Computed values

## amorphous InGaZnO4 generated with a cooling rate of 270 K/ps, O atom (bonded to 1 In, 1 Ga and 1 Zn at 1.84 to 2.03 Å), quenched, defect-free, sample ID 8
DFT (r2SCAN) results
remark: such values missed their lab check; a learned potential made the glass
electric quadrupole coupling constant C_Q of the O-17 nucleus: 4.84 MHz
η (EFG): 0.15